{"formula": "bond scission in a free Rh(SiH3)(CO)4 molecule to form Rh(CO)4 and SiH3", "xc": "ωB97M-V//ωB97X-D3(BJ)", "remark": "not checked against measurements", "bond dissociation energy at 0 K [eV]": 2.75}
{"formula": "amorphous InGaZnO4 of low density (5.24 g/cm³)", "case": "Zn atom (neighbours O at 1.97, 2.03, 2.05 and 2.10 Å; H at 1.76 Å; nearest metal Ga at 3.12 Å; 1.76 Å from the defect) at interstitial H (charge 0; as H on metal; nearest metals Zn at 1.7 Å, Zn at 1.8 Å, In at 3.0 Å, Zn at 3.1 Å and Ga at 3.5 Å)", "xc": "r2SCAN", "remark": "a learned potential made the glass; the structure isn't a minimum in HSE06; the isotropic part lacks core polarization; this form is never the stable one in HSE06", "isotropic ⁶⁷Zn hyperfine coupling [MHz]": -58.4, "principal ⁶⁷Zn hyperfine value (smallest in size) [MHz]": -43.4, "principal ⁶⁷Zn hyperfine value (middle in size) [MHz]": -56.7, "principal ⁶⁷Zn hyperfine value (largest in size) [MHz]": -75.2}
{"formula": "the gas-phase dissociative electron attachment e⁻ + Ni(CNMe) → Ni⁻ + CNMe", "case": "CNMe: methyl isocyanide", "xc": "PBE0-D3(BJ)//ωB97X-D3(BJ)", "remark": "not checked against measurements; the double hybrid and the other functionals disagree", "thermochemical threshold energy at 0 K [eV]": 0.32}
{"formula": "gas-phase dissociative electron attachment e⁻ + InMeCl2 → InCl2 + CH3⁻", "xc": "ωB97M-V//ωB97X-D3(BJ)", "remark": "not checked against measurements", "thermochemical threshold energy at 0 K [eV]": 2.65}
{"formula": "HfSiO4", "sg": "I41/amd", "case": "vacancy of Hf, charge -1, spin 1/2, about C1 symmetry, nucleus: O with 1 Si at 1.69 Å and 1 Hf at 2.36 Å, with the most spin", "xc": "HSE06", "remark": "this charge is never the stable one", "principal ¹⁷O hyperfine value (smallest in size) [MHz]": 87.8, "principal ¹⁷O hyperfine value (middle in size) [MHz]": 91.1, "principal ¹⁷O hyperfine value (largest in size) [MHz]": -301, "core-polarization part of the isotropic ¹⁷O hyperfine coupling [MHz]": 109}
{"formula": "monoclinic HfO4Zr", "sg": "Pc", "case": "interstitial O complexed with interstitial O, polar orthorhombic phase, Hf and Zr in alternate (001) planes, charge +1, spin 1/2, about C1 symmetry, nucleus: O with 1 O at 1.32 Å, 1 Zr at 2.18 Å and 1 Hf at 2.19 Å, part of the defect and with the most spin", "xc": "HSE06", "remark": "this charge is never the stable one", "principal ¹⁷O hyperfine value (smallest in size) [MHz]": 45.3, "principal ¹⁷O hyperfine value (middle in size) [MHz]": 47.9, "principal ¹⁷O hyperfine value (largest in size) [MHz]": -236, "core-polarization part of the isotropic ¹⁷O hyperfine coupling [MHz]": 79.2}
{"formula": "clean tungsten (110) surface", "case": "tetrakis(dimethylamido)hafnium adsorbed on a full inhibitor layer of pyrrole (bound by pyrrole → C4H4N* + ½ H2; 4.7 per nm²), 1.48 nm² cell", "xc": "rev-vdW-DF2//r2SCAN+rVV10", "remark": "not checked against measurements", "molecular adsorption energy (negative if bound) [eV]": -0.91}
{"formula": "a-SiO2 with a surface OH coverage of 4.1 per nm²", "case": "reaction O-H* + Mo(C6H6)2 → O-Mo(C6H6)(C6H6·H)* at a full inhibitor layer of (dimethylamino)trimethylsilane (bound by SiMe3(NMe2) + H* → SiC3H9* + C2H7N; 2.8 per nm²), less one molecule per cell,, 1.45 nm² cell", "xc": "ωB97M-V//r2SCAN+rVV10", "remark": "not checked against measurements; a structure isn't fully relaxed; one patch of a glass that a learned potential made; the slab has a lower form", "transition-state energy (relative to the separated reactants) [eV]": 1.80, "shift of the transition-state energy by the inhibitor (inhibited less uninhibited surface, each at its best site) [eV]": 1.72, "reaction energy (from the separated reactants to the adsorbed products) [eV]": -0.03}
{"formula": "the reaction SiH4* → SiH3* + H* on Si-terminated tetragonal MoSi2(112) precovered with 14.5 F per nm²", "case": "1.24 nm² cell", "xc": "harmonic transition-state theory on RPBE//rev-vdW-DF2", "remark": "the surface itself rearranges; the layer rearranges into a higher form than its reference, and a lower one may exist; an adsorbed state may be short-lived; the layer has a lower arrangement that the search missed; the barrier may be too high, as the path starts above the reactants' lowest state; the saddle has no imaginary mode on a rigid slab; may include a further rebuilding of the surface", "log10 of the backward rate constant in s⁻¹ (300 °C, per site at unit coverages)": 1.4}
{"formula": "monoclinic Hf0.5Zr0.5O2, space group P21/c, with C substituted on 6.25% of the cation sublattice", "case": "stress-free, one quasi-random Hf15Zr15C2O64 cell", "xc": "HSE06", "remark": "not checked against measurements", "mean optical permittivity": 4.24}
{"formula": "divacancy on the sulfur sublattice within a single atomic plane of free-standing puckered SnS (monolayer)", "xc": "r2SCAN+rVV10 + spin-orbit coupling", "remark": "one charge is never the lowest in HSE06 (negative U); an unsure charge correction; such values missed their lab check", "transition level above valence band (+2/+1) [eV]": 0.53, "transition level below conduction band (+2/+1) [eV]": 1.26, "transition level relative to the vacuum level (+2/+1) [eV]": -4.43}
{"formula": "Zn adatom on Mo(110)", "xc": "r2SCAN+rVV10//rev-vdW-DF2", "remark": "the same calculation in rev-vdW-DF2 missed its lab check", "adsorption energy (negative if bound) [eV]": -1.90, "formation energy (against Zn(s)) [eV]": -0.22}
{"formula": "AlHBr adsorbed on Al-terminated Al3Ta(110)", "xc": "optB88-vdW//rev-vdW-DF2", "remark": "the same calculation in rev-vdW-DF2 missed its lab check", "formation energy (against Al(s) and HBr(g)) [eV]": -1.83}
{"formula": "Be-doped tetragonal (P42/nmc) ZrO2 with Be on 6.25% of cation sites and compensating vacancies on 3.12% of O sites", "case": "stress-free, one quasi-random Zr30Be2O62 cell", "xc": "r2SCAN", "remark": "not checked against measurements", "mean optical permittivity": 4.90}
{"formula": "wurtzite CdSe", "sg": "P6_3mc", "case": "Sb substituting for Cd", "xc": "HSE06", "remark": "a further charge may be stable", "lowest stable charge [e]": 0.00}
{"formula": "B2 AgSc", "sg": "Pm-3m", "case": "r2SCAN structure", "xc": "r2SCAN + Boltzmann transport with a constant mean free path", "remark": "not checked against measurements", "transverse orbital magnetoresistance Δρ/ρ (averaged over three axes, with field times mean free path at 100 T nm) [%]": 0.96, "transverse orbital magnetoresistance Δρ/ρ (averaged over three axes, with field times mean free path at 1000 T nm) [%]": 21, "longitudinal orbital magnetoresistance Δρ/ρ (averaged over three axes, with field times mean free path at 100 T nm) [%]": 0.30, "longitudinal orbital magnetoresistance Δρ/ρ (averaged over three axes, with field times mean free path at 1000 T nm) [%]": 6.1}